Computed values

Q: What does r²SCAN give for La2MgPd3As4 (space group P-4m2)?
A: The N(E_F) is 0.38 per eV per atom.

Task: estimate the r²SCAN result for orthorhombic Ca2Rh5Si4 (space group Fmmm).
Answer: N(E_F) 0.44 per eV per atom

Task: estimate the r²SCAN result for YCoRuSi2 (space group I-4m2).
Answer: N(E_F) 0.37 per eV per atom

Q: What does r²SCAN give for tetragonal Ir4Ti5W (space group P4/mmm)?
A: The N(E_F) is 0.84 per eV per atom.

Task: estimate the r²SCAN result for Fe5B2P (space group I4/mcm).
Answer: N(E_F) 0.57 per eV per atom

Q: What does r²SCAN give for rhombohedral ordered Sr0.25Ca0.75Rh2 (space group R3m)?
A: The N(E_F) is 0.78 per eV per atom.

Q: What does r²SCAN give for tetragonal Ca2PdRh (space group P4/mmm)?
A: The N(E_F) is 0.36 per eV per atom.

Q: What does r²SCAN give for tetragonal Ga2NiRh4Sc (space group P4/mmm)?
A: The N(E_F) is 0.26 per eV per atom.

Task: estimate the r²SCAN result for tetragonal CuMgP4Sn2 (space group I-4).
Answer: N(E_F) 0.45 per eV per atom

Task: estimate the r²SCAN result for tetragonal AsB2Ru5Ta2 (space group P4/mbm).
Answer: N(E_F) 0.28 per eV per atom

Task: estimate the r²SCAN result for WRh2Ir (space group Cmcm).
Answer: N(E_F) 0.68 per eV per atom

Q: What does r²SCAN give for ScAuAl (space group P-62c)?
A: The N(E_F) is 0.40 per eV per atom.

Task: estimate the r²SCAN result for trigonal As2CaO6Rb3 (space group P-3m1).
Answer: N(E_F) 0.38 per eV per atom

Q: What does r²SCAN give for LaY2RhAl3Si2 (space group Amm2)?
A: The N(E_F) is 0.28 per eV per atom.

Task: estimate the r²SCAN result for monoclinic CuLa3Rh (space group P21/c).
Answer: N(E_F) 0.82 per eV per atom

Q: What does r2SCAN+rVV10 give for monoclinic AsTe3Zr3 (space group P21/m)?
A: The N(E_F) is 0.46 per eV per atom.